Calculated properties

When rhombohedral Cd2Zn3S3Se2 in R3m, rhombohedral (+1.6% (0001) biaxial strain) is calculated with DFT-LDA, the average volume per atom is 22.4 Å^3/atom.

When trigonal GaAlP2 in P3m1, trigonal is calculated with GFN1-xTB (tight binding), the average volume per atom is 22.0 Å^3/atom.

We ran DFT (PBEsol) on MgZnSe2 in R3m (+3% uniaxial strain along [0001], other dimensions held) and found that its E_strained − E_unstrained is 6.195 meV atom⁻¹ and its σ (uniaxial, tension positive) is 2.794 GPa.

We ran WC on a 2D sheet of germanium(II) selenide and found that its calculated bandgap energy is 1.04 eV.

We ran PBE+U on triclinic KMnZr2F11 in P-1, triclinic and found that its maximum site-projected spin moment is 4.700 μB.

We ran PW91 on LaGa2 in P6/mmm and found that its electronic DOS in a window of about ±0.2 eV centered on the Fermi energy is 0.544 states/eV per atom and its average Fermi velocity is 4.641 10⁵ m/s.

When HfZrS4 in P-3m1 (+3% biaxial strain in the (0001) plane) is calculated with SevenNet-l3i5+D3(BJ) (machine-learned potential), the lowest Γ-point phonon frequency excluding acoustic modes (imaginary reported as negative) is 30.39 cm-1.

When rhombohedral AgCu3O2 in R-3m, rhombohedral is calculated with DFT (PBE), the calculated minimum direct band gap is 0.832 eV.